amorphous In-Zn oxide (In:Zn = 1:5), Zn atom (bonded to 4 O and 1 H; to 5 O without the defect; 1.70 Å from the defect) at an O vacancy holding one H (charge -1; as H on metal; the missing O was bonded to 4 Zn; nearest metals Zn at 1.7 Å, Zn at 1.8 Å, Zn at 1.9 Å, Zn at 2.1 Å and Zn at 3.2 Å)
functional: r2SCAN meta-GGA
remark: not checked against measurements; a learned potential made the glass; it may ionize in a larger cell; metals trap two of the electrons, and in HSE06 such forms are almost never as stable as charge +1; without the cell's charged background, about 0.2 eV higher per unit of positive charge; with the core hole its sign may differ
Zn 1s XPS binding energy shift (initial-state approximation) referenced to the mean of all Zn sites in the defect-free film: 0.23 eV
initial-state Zn 1s core-level binding energy shift relative to the same atom in the defect-free structure: 0.33 eV

amorphous In-Ga-Zn oxide (In:Ga:Zn = 2:1:3), Zn atom (bonded to 4 O; 3.46 Å from the defect) at an O vacancy holding one H (charge +1; as H on metal; the missing O was bonded to 4 In; nearest metals In at 2.1 Å, In at 2.2 Å, In at 2.4 Å, In at 2.7 Å and Zn at 3.0 Å)
functional: r2SCAN meta-GGA
remark: not checked against measurements; a learned potential made the glass; without the cell's charged background, about 0.2 eV higher per unit of positive charge; with the core hole its sign may differ
Zn 1s XPS binding energy shift (initial-state approximation) referenced to the mean of all Zn sites in the defect-free film: 0.05 eV
initial-state Zn 1s core-level binding energy shift relative to the same atom in the defect-free structure: 0.06 eV

indium zinc oxide (amorphous, 1 In per 2 Zn), Zn atom (bonded to 4 O; 2.37 Å from the defect) at interstitial H (charge +1; as a hydroxyl; nearest metals Zn at 2.4 Å, Zn at 2.4 Å, Zn at 2.5 Å, Zn at 2.6 Å and In at 2.8 Å)
functional: r2SCAN meta-GGA
remark: not checked against measurements; a learned potential made the glass; without the cell's charged background, about 0.2 eV higher per unit of positive charge; with the core hole its sign may differ
Zn 1s XPS binding energy shift (initial-state approximation) referenced to the mean of all Zn sites in the defect-free film: 0.13 eV
initial-state Zn 1s core-level binding energy shift relative to the same atom in the defect-free structure: 0.34 eV

gallium zinc oxide (amorphous, 2 Ga per 1 Zn), Zn atom (bonded to 3 O and 1 H; to 4 O without the defect; 1.84 Å from the defect) at an O vacancy holding one H (charge +1; as H on metal; the missing O was bonded to 2 Ga and 1 Zn; nearest metals Zn at 1.9 Å, Ga at 2.0 Å, Ga at 2.5 Å, Ga at 3.1 Å and Ga at 3.2 Å)
functional: r2SCAN meta-GGA
remark: not checked against measurements; a learned potential made the glass; without the cell's charged background, about 0.2 eV higher per unit of positive charge; with the core hole its sign may differ
Zn 1s XPS binding energy shift (initial-state approximation) referenced to the mean of all Zn sites in the defect-free film: 1.27 eV
initial-state Zn 1s core-level binding energy shift relative to the same atom in the defect-free structure: 0.97 eV

gallium zinc oxide (amorphous, 1 Ga per 5 Zn), Zn atom (bonded to 4 O; 3.84 Å from the defect) at interstitial H (charge +1; as a hydroxyl; nearest metals Zn at 2.3 Å, Zn at 2.4 Å, Zn at 2.4 Å, Ga at 2.6 Å and Zn at 3.1 Å)
functional: r2SCAN meta-GGA
remark: not checked against measurements; a learned potential made the glass; includes a lasting rearrangement of the glass; without the cell's charged background, about 0.2 eV higher per unit of positive charge; with the core hole its sign may differ
Zn 1s XPS binding energy shift (initial-state approximation) referenced to the mean of all Zn sites in the defect-free film: -0.36 eV
initial-state Zn 1s core-level binding energy shift relative to the same atom in the defect-free structure: 0.15 eV

amorphous mixed oxide of indium, gallium and zinc in the atomic proportions 1:4:1, Zn atom (bonded to 4 O; 3.61 Å from the defect) at interstitial H (charge +1; as a hydroxyl; nearest metals Ga at 2.3 Å, In at 2.8 Å, Ga at 3.0 Å, Zn at 3.1 Å and Ga at 3.2 Å)
functional: r2SCAN meta-GGA
remark: not checked against measurements; a learned potential made the glass; includes a lasting rearrangement of the glass; without the cell's charged background, about 0.2 eV higher per unit of positive charge; with the core hole its sign may differ
Zn 1s XPS binding energy shift (initial-state approximation) referenced to the mean of all Zn sites in the defect-free film: -0.29 eV
initial-state Zn 1s core-level binding energy shift relative to the same atom in the defect-free structure: -0.01 eV

gallium zinc oxide (amorphous, 1 Ga per 2 Zn), Zn atom (bonded to 4 O; 2.40 Å from the defect) at an O vacancy holding one H (charge +1; as H on metal; the missing O was bonded to 1 Ga and 3 Zn; nearest metals Ga at 1.8 Å, Zn at 2.3 Å, Zn at 2.4 Å, Zn at 2.5 Å and Zn at 3.6 Å)
functional: r2SCAN meta-GGA
remark: not checked against measurements; a learned potential made the glass; without the cell's charged background, about 0.2 eV higher per unit of positive charge; with the core hole its sign may differ
Zn 1s XPS binding energy shift (initial-state approximation) referenced to the mean of all Zn sites in the defect-free film: 0.21 eV
initial-state Zn 1s core-level binding energy shift relative to the same atom in the defect-free structure: -0.50 eV

amorphous In-Zn oxide (In:Zn = 1:3), Zn atom (bonded to 4 O; 3.82 Å from the defect) at an O vacancy (charge 0; the missing O was bonded to 2 In and 1 Zn; nearest metals Zn at 1.2 Å, In at 1.9 Å, In at 2.1 Å, Zn at 3.2 Å and Zn at 3.4 Å)
functional: r2SCAN meta-GGA
remark: not checked against measurements; a learned potential made the glass; with the core hole its sign may differ
Zn 1s XPS binding energy shift (initial-state approximation) referenced to the mean of all Zn sites in the defect-free film: 0.21 eV
initial-state Zn 1s core-level binding energy shift relative to the same atom in the defect-free structure: 0.08 eV